Computed values

formula; symmetry; theory; shear modulus [GPa]; Young's modulus [GPa]; Poisson ratio; density [g/cm³]; hydrostatic bulk modulus [GPa]; universal anisotropy index
Ag3BiSe4; I-42m; r2SCAN+rVV10; 8.2; 23.3; 0.43; 6.34; 52.5; 1.6